Calculated properties

ωB97M-V/SMD//B3LYP-D4 run on aqueous cleavage of the Si-O bond of Si(C(CH3)3)(CH3)2-OSiH3 (a cluster model of a silylated oxide or low-k film) by H3PO4, 3 further explicit waters, etchant at 1 mol/L, direct path with no adduct (remark: this method missed its lab check; the change with temperature is unreliable) finished: ΔG‡ at 80 °C (maximum rise in G from the reactants or any prior minimum) = 138.5 kJ/mol, log10 of the Eyring rate constant per bond (s⁻¹) at 80 °C and 1 M etchant = -7.6, ΔG‡ at 160 °C (maximum rise in G from the reactants or any prior minimum) = 153.8 kJ/mol, log10 of the Eyring rate constant per bond (s⁻¹) at 160 °C and 1 M etchant = -5.6
ωB97M-V/SMD//B3LYP-D4 run on the aqueous cleavage of the Si-C bond of SiF3-C≡CH (a cluster model of a low-k film, as made or after a plasma) by OH⁻, 3 further explicit waters, etchant at 1 mol/L, associative path (remark: this method missed its lab check; the change with temperature is unreliable) finished: ΔG‡ at 80 °C (maximum rise in G from the reactants or any prior minimum) = 84.7 kJ/mol, log10 of the Eyring rate constant per bond (s⁻¹) at 80 °C and 1 M etchant = 0.3
ωB97M-V/SMD//B3LYP-D4 run on aqueous reaction In(OH)2(H2O)-OSi(OH)3 + F⁻ (In–O cleavage, In silicate cluster model), 3 further explicit waters, etchant at 1 mol/L, a path on which the metal first binds the new group (remark: this method missed its lab check; the change with temperature is unreliable; the metal has fewer neighbors than in many solids, so may react far more easily than its film; the metal may hold too few waters; ωB97M-V's barriers on metals are below measured ones; forms with a further bridge, which can be much lower, were left out) finished: ΔG‡ at 80 °C (maximum rise in G from the reactants or any prior minimum) = 30.3 kJ/mol, log10 of the Eyring rate constant per bond (s⁻¹) at 80 °C and 1 M etchant = 8.4
ωB97M-V/SMD//B3LYP-D4 run on aqueous-phase scission of the titanium–oxygen bond in Ti(OH)3-OTi(OH)3 (a molecular model for TiO2) by H2O2 (whose oxygen–oxygen bond stays intact), 3 further explicit waters, etchant at 1 mol/L, a path on which the metal first binds the new group (remark: this method missed its lab check; the change with temperature is unreliable; the metal has fewer neighbors than in many solids, so may react far more easily than its film; the metal may hold too few waters; ωB97M-V's barriers on metals are below measured ones; forms with a further bridge, which can be much lower, were left out) finished: ΔG‡ at 80 °C (maximum rise in G from the reactants or any prior minimum) = 47.1 kJ/mol, log10 of the Eyring rate constant per bond (s⁻¹) at 80 °C and 1 M etchant = 5.9
ωB97M-V/SMD//B3LYP-D4 run on Ti–O bond cleavage by H3PO4 in the titanium silicate cluster model TiF3-OSi(OH)3 in aqueous solution, 3 further explicit waters, etchant at 1 mol/L, a path on which the metal first binds the new group (remark: this method missed its lab check; the change with temperature is unreliable; the metal has fewer neighbors than in many solids, so may react far more easily than its film; the metal may hold too few waters; ωB97M-V's barriers on metals are below measured ones; forms with a further bridge, which can be much lower, were left out) finished: ΔG‡ at 80 °C (maximum rise in G from the reactants or any prior minimum) = 54.5 kJ/mol, log10 of the Eyring rate constant per bond (s⁻¹) at 80 °C and 1 M etchant = 4.8, ΔG‡ at 160 °C (maximum rise in G from the reactants or any prior minimum) = 55.9 kJ/mol, log10 of the Eyring rate constant per bond (s⁻¹) at 160 °C and 1 M etchant = 6.2
ωB97M-V/SMD//B3LYP-D4 run on reaction in water in which HF, acting with HCl, cleaves the Si–N bond of a Si(CH3)2(NH2)-NHSiH3 cluster used to model SiCN, 3 further explicit waters, etchant at 1 mol/L, its parts already together, associative path (remark: this method missed its lab check; the change with temperature is unreliable; ωB97M-V's Si-N barriers are far below those from measured etch rates) finished: ΔG‡ at 80 °C (maximum rise in G from the reactants or any prior minimum) = 35.7 kJ/mol, log10(k_Eyring/s⁻¹) per bond at 80 °C with 1 mol/L pre-associated etchant = 7.6
ωB97M-V/SMD//B3LYP-D4 run on Ge-Ge bond-breaking attack of HF2⁻(aq) on the Ge(GeH3)(OH)2-GeH3 cluster model of germanium, no further explicit waters, etchant at 1 mol/L, associative path (remark: this method missed its lab check; the change with temperature is unreliable; with so few waters the barrier may be far off; ωB97M-V's barriers for Ge and SiGe are far above those from measured etch rates) finished: ΔG‡ at 80 °C (maximum rise in G from the reactants or any prior minimum) = 108.4 kJ/mol, log10 of the Eyring rate constant per bond (s⁻¹) at 80 °C and 1 M etchant = -3.2
ωB97M-V/SMD//B3LYP-D4 run on cleavage by F⁻ ion in water of the Si-O bond linking SiH(CH3)2 and OSiH3 in a cluster model of a silylated oxide or low-k film, 3 further explicit waters, etchant at 1 mol/L, associative path (remark: this method missed its lab check; the change with temperature is unreliable) finished: ΔG‡ at 80 °C (maximum rise in G from the reactants or any prior minimum) = 81.2 kJ/mol, log10 of the Eyring rate constant per bond (s⁻¹) at 80 °C and 1 M etchant = 0.9
ωB97M-V/SMD//B3LYP-D4 run on the aqueous cleavage of the In-N bond of In(OH)2(H2O)-NHIn(OH)2(H2O) (a cluster model of InN) by acid hydrolysis with H3O⁺, 3 further explicit waters, etchant at 1 mol/L, hydrolysis (remark: this method missed its lab check; the change with temperature is unreliable; the metal has fewer neighbors than in many solids, so may react far more easily than its film; the metal may hold too few waters; ωB97M-V's barriers on metals are below measured ones; forms with a further bridge, which can be much lower, were left out) finished: ΔG‡ at 80 °C (maximum rise in G from the reactants or any prior minimum) = 77.8 kJ/mol, log10 of the Eyring rate constant per bond (s⁻¹) at 80 °C and 1 M etchant = 1.4, ΔG‡ at 160 °C (maximum rise in G from the reactants or any prior minimum) = 77.1 kJ/mol, log10 of the Eyring rate constant per bond (s⁻¹) at 160 °C and 1 M etchant = 3.7
ωB97M-V/SMD//B3LYP-D4 run on hydrolysis of the Si–O bond in the SiO2 cluster model Si(OH)2F-OSi(OH)3 by H2O in aqueous solution, 4 further explicit waters, in pure water, associative path (remark: this method missed its lab check; the change with temperature is unreliable) finished: ΔG‡ at 80 °C (maximum rise in G from the reactants or any prior minimum) = 63.6 kJ/mol, log10 of the Eyring rate constant per bond (s⁻¹) in pure water at 80 °C = 3.5, ΔG‡ at 160 °C (maximum rise in G from the reactants or any prior minimum) = 83.1 kJ/mol, log10 of the Eyring rate constant per bond (s⁻¹) in pure water at 160 °C = 2.9
ωB97M-V/SMD//B3LYP-D4 run on the aqueous cleavage of the Si-O bond of Si(OH)F2-OSiH3 (a cluster model of SiO2) by HF2⁻, 6 further explicit waters, etchant at 1 mol/L, associative path (remark: this method missed its lab check; the change with temperature is unreliable) finished: ΔG‡ at 80 °C (maximum rise in G from the reactants or any prior minimum) = 39.8 kJ/mol
ωB97M-V/SMD//B3LYP-D4 run on the aqueous cleavage of the Si-O bond of Si(CH3)(OH)2-OSiH3 (a cluster model of a low-k organosilicate) by F⁻, 1 further explicit water, etchant at 1 mol/L, associative path (remark: this method missed its lab check; the change with temperature is unreliable; with so few waters the barrier may be far off) finished: ΔG‡ at 80 °C (maximum rise in G from the reactants or any prior minimum) = 39.7 kJ/mol, log10 of the Eyring rate constant per bond (s⁻¹) at 80 °C and 1 M etchant = 7.0
ωB97M-V/SMD//B3LYP-D4 run on Si–Si bond cleavage in the silicon cluster model Si(SiH3)3-SiH3 by HF and H3O⁺ in aqueous solution, 3 further explicit waters, etchant at 1 mol/L, its parts already together, direct path with no adduct (remark: this method missed its lab check; the change with temperature is unreliable) finished: ΔG‡ at 80 °C (maximum rise in G from the reactants or any prior minimum) = 180.8 kJ/mol, log10(k_Eyring/s⁻¹) per bond at 80 °C with 1 mol/L pre-associated etchant = -13.9
ωB97M-V/SMD//B3LYP-D4 run on the aqueous cleavage of the Sn-O bond of Sn(OH)3-OZn(OH)(H2O)2 (a cluster model of an oxide of In, Ga, Zn or Sn, such as IGZO or ITO) by oxalic acid, 3 further explicit waters, etchant at 1 mol/L, a path on which the metal first binds the new group (remark: this method missed its lab check; the change with temperature is unreliable; the metal has fewer neighbors than in many solids, so may react far more easily than its film; the metal may hold too few waters; ωB97M-V's barriers on metals are below measured ones; forms with a further bridge, which can be much lower, were left out) finished: ΔG‡ at 80 °C (maximum rise in G from the reactants or any prior minimum) = 82.4 kJ/mol, log10 of the Eyring rate constant per bond (s⁻¹) at 80 °C and 1 M etchant = 0.7
ωB97M-V/SMD//B3LYP-D4 run on Si-Si bond breaking in Si(OH)2-Si by F⁻/NH4⁺ in water, edge site, ten-atom Si cage with H termination, (100)-face cluster model, 3 further explicit waters, etchant at 1 mol/L, its parts already together, associative path (remark: this method missed its lab check; the change with temperature is unreliable) finished: ΔG‡ at 80 °C (maximum rise in G from the reactants or any prior minimum) = 44.4 kJ/mol, log10(k_Eyring/s⁻¹) per bond at 80 °C with 1 mol/L pre-associated etchant = 6.3
ωB97M-V/SMD//B3LYP-D4 run on wet-etch step in which aqueous F⁻ breaks the Sn-O bond of the SnO2 cluster model SnF3-OSn(OH)3, 3 further explicit waters, etchant at 1 mol/L, a path on which the metal first binds the new group (remark: this method missed its lab check; the change with temperature is unreliable; rough, as its top isn't a saddle; the metal has fewer neighbors than in many solids, so may react far more easily than its film; the metal may hold too few waters; ωB97M-V's barriers on metals are below measured ones; forms with a further bridge, which can be much lower, were left out) finished: ΔG‡ at 80 °C (maximum rise in G from the reactants or any prior minimum) = 79.3 kJ/mol, log10 of the Eyring rate constant per bond (s⁻¹) at 80 °C and 1 M etchant = 1.1
ωB97M-V/SMD//B3LYP-D4 run on Ta–O scission in Ta2O5 by NH2OH(aq) (attacking atom: O, cluster model: TaO(OH)2-OTaO(OH)2), 3 further explicit waters, etchant at 1 mol/L, a path on which the metal first binds the new group (remark: this method missed its lab check; the change with temperature is unreliable; the metal has fewer neighbors than in many solids, so may react far more easily than its film; the metal may hold too few waters; ωB97M-V's barriers on metals are below measured ones; forms with a further bridge, which can be much lower, were left out) finished: ΔG‡ at 80 °C (maximum rise in G from the reactants or any prior minimum) = 64.0 kJ/mol, log10 of the Eyring rate constant per bond (s⁻¹) at 80 °C and 1 M etchant = 3.4
ωB97M-V/SMD//B3LYP-D4 run on the aqueous cleavage of the Si-O bond of Si(CH2OH)(OH)2-OSiH3 (a cluster model of a low-k film or a silane's monolayer) by F⁻, 3 further explicit waters, etchant at 1 mol/L, associative path (remark: this method missed its lab check; the change with temperature is unreliable) finished: ΔG‡ at 80 °C (maximum rise in G from the reactants or any prior minimum) = 67.7 kJ/mol, log10 of the Eyring rate constant per bond (s⁻¹) at 80 °C and 1 M etchant = 2.9
ωB97M-V/SMD//B3LYP-D4 run on aqueous-phase scission of the zirconium–oxygen bond in ZrF3-OZr(OH)3 (a molecular model for ZrO2) by H2O2 (whose oxygen–oxygen bond stays intact), 3 further explicit waters, etchant at 1 mol/L, a path on which the metal first binds the new group (remark: this method missed its lab check; the change with temperature is unreliable; the metal has fewer neighbors than in many solids, so may react far more easily than its film; the metal may hold too few waters; ωB97M-V's barriers on metals are below measured ones; forms with a further bridge, which can be much lower, were left out) finished: ΔG‡ at 80 °C (maximum rise in G from the reactants or any prior minimum) = 57.5 kJ/mol, log10 of the Eyring rate constant per bond (s⁻¹) at 80 °C and 1 M etchant = 4.4
ωB97M-V/SMD//B3LYP-D4 run on the aqueous cleavage of the Mo-O bond of MoO2(OH)-OMoO2OH (a cluster model of MoO3) by acid hydrolysis with H3O⁺, 2 further explicit waters, etchant at 1 mol/L, hydrolysis (remark: this method missed its lab check; the change with temperature is unreliable; the metal has fewer neighbors than in many solids, so may react far more easily than its film; the metal may hold too few waters; ωB97M-V's barriers on metals are below measured ones; forms with a further bridge, which can be much lower, were left out) finished: ΔG‡ at 80 °C (maximum rise in G from the reactants or any prior minimum) = 58.2 kJ/mol, log10 of the Eyring rate constant per bond (s⁻¹) at 80 °C and 1 M etchant = 4.3, ΔG‡ at 160 °C (maximum rise in G from the reactants or any prior minimum) = 73.4 kJ/mol, log10 of the Eyring rate constant per bond (s⁻¹) at 160 °C and 1 M etchant = 4.1
ωB97M-V/SMD//B3LYP-D4 run on the aqueous oxidation of the Si-Sb bond of Si(OH)3-SbH2 (a cluster model of antimony-doped silicon) by H2O2, 3 further explicit waters, etchant at 1 mol/L, multistep oxidation (remark: this method missed its lab check; the change with temperature is unreliable) finished: ΔG‡ at 80 °C (maximum rise in G from the reactants or any prior minimum) = 114.1 kJ/mol, log10 of the Eyring rate constant per bond (s⁻¹) at 80 °C and 1 M etchant = -4.0
ωB97M-V/SMD//B3LYP-D4 run on Ga–O bond scission in Ga(OH)2(H2O)–OIn(OH)2(H2O) (cluster model of In-, Ga-, Zn- or Sn-based oxides like IGZO or ITO) by HCl in water, 3 further explicit waters, etchant at 1 mol/L, its parts already together, a path on which the metal first binds the new group (remark: this method missed its lab check; the change with temperature is unreliable; the metal has fewer neighbors than in many solids, so may react far more easily than its film; the metal may hold too few waters; ωB97M-V's barriers on metals are below measured ones; forms with a further bridge, which can be much lower, were left out) finished: ΔG‡ at 80 °C (maximum rise in G from the reactants or any prior minimum) = 29.7 kJ/mol, log10(k_Eyring/s⁻¹) per bond at 80 °C with 1 mol/L pre-associated etchant = 8.5
ωB97M-V/SMD//B3LYP-D4 run on the aqueous cleavage of the Ge-O bond of Ge(OH)F2-OSiH3 (a cluster model of SiGe's oxide) by HF2⁻, 3 further explicit waters, etchant at 1 mol/L, associative path (remark: this method missed its lab check; the change with temperature is unreliable) finished: maximum Gibbs energy rise from the reactants or any on- or off-path minimum to a later transition state at 80 °C = 45.7 kJ/mol, log10 of the Eyring rate constant per bond (s⁻¹) at 80 °C and 1 M etchant = 6.1
ωB97M-V/SMD//B3LYP-D4 run on aqueous cleavage of the Si-H bond of Si-H at a corner of a ten-atom cage cut from silicon and capped with H, as on a (111) face (a cluster model of silicon) by F⁻ with NH4⁺, 3 further explicit waters, etchant at 1 mol/L, its parts already together, associative path (remark: this method missed its lab check; the change with temperature is unreliable) finished: ΔG‡ at 80 °C (maximum rise in G from the reactants or any prior minimum) = 143.7 kJ/mol, log10(k_Eyring/s⁻¹) per bond at 80 °C with 1 mol/L pre-associated etchant = -8.4